First-principles data

| crystal | space group | system | theory | remark | result |
|---|---|---|---|---|---|
| scandium thallium telluride ScTlTe3 | Cmc21, #36 | - | rVV10 | without LO-TO splitting | maximum zone-center phonon frequency (no LO-TO splitting) 216 cm-1 |
| Zr2InN | P63/mmc | +1.5% uniaxial strain along [0001], other dimensions held | HSE06 | - | mean density of states in a window of roughly ±0.2 eV centred on EF 0.337 states/eV per atom; total energy per atom referenced to zero strain 2.865 meV atom⁻¹; tension-positive uniaxial stress 3.380 GPa |
| rubidium scandium oxide RbScO2 | P63/mmc, #194 | pressurized to 3 GPa | r2SCAN+D3(BJ) | - | lowest ω_opt(Γ) (< 0 if imaginary) 76.21 cm-1; orientationally averaged electronic relative permittivity εr,∞ 3.796; n∞ (orientational average) 1.948; optical birefringence (extraordinary minus ordinary) -0.116 |
| titanium gallium carbide Ti3GaC | Cmcm, #63 | -1.6% strain applied along the [001] axis | MACE-MPA-0 (machine-learned potential) | without LO-TO splitting | maximum zone-center phonon frequency (no LO-TO splitting) 502 cm-1 |
| Mo3Rh2Co | P-6m2 | at 8 GPa | r²SCAN | - | volumetric change -2.930 % |
| ScLiGa2 intermetallic | R-3m, #166 | - | PET-MAD-S 1.6 (machine-learned potential) | without LO-TO splitting | maximum zone-center phonon frequency (no LO-TO splitting) 488 cm-1 |
| Pt3SSe3Te2 | P3m1, #156 | - | rev-vdW-DF2 | - | mean atomic volume 22.7 A^3/atom |
| scheelite SrWO4 | - | - | HSE06 | - | mean atomic volume 14.8 A^3/atom |
| Hg2Zn3S2Te3 | Imm2, #44 | +2% strain applied along the [100] axis | r²SCAN | - | calculated lowest direct band-gap energy E_dir 0.384 eV |
| V6C3N | R3, #146 | - | HSE06 | doubtful: it includes the strain energy of another functional's geometry | enthalpy of formation -0.76 eV per atom |
| Ga5As4Bi | Imm2 | - | PBEsol | - | calculated energy gap 0.00 eV |
| tantalum niobium tungsten carbide Ta2Nb3WC6 | P3m1, #156 | - | HSE06 | - | mean density of states in a window of roughly ±0.4 eV centred on EF 0.305 states/eV per atom |
| Ga3Al2P2Sb3 | R3m | +1% biaxial strain in the (0001) plane | r²SCAN | - | total energy per atom referenced to zero strain 2.332 meV atom⁻¹; average in-plane stress (tensile positive) 1.449 GPa |
| Mn4Pt3Ni intermetallic | P4/mmm, #123 | same cell size and shape as Mn4Co3Ni | PBEsol | - | mean density of states in a window of roughly ±0.2 eV centred on EF 0.891 states/eV per atom; spin polarization near the Fermi level -1.55 %; max. atomic spin moment ms 3.307 μB |
| Cs2Sn2Cl5I | Amm2, #38 | biaxially strained by -2% in the (001) plane | HSE06 | - | mean atomic volume 37.4 A^3/atom |
| Ag2HgGeTe4 | I-42m, #121 | - | r²SCAN | - | density 6.424 g/cm^3; mean nearest-neighbour (NN) spacing 2.695 angstrom; length of lattice vector a 6.377 angstrom; c-axis length 12.71 angstrom; average nearest-neighbor distance around Te (CN = 4) 2.761 angstrom |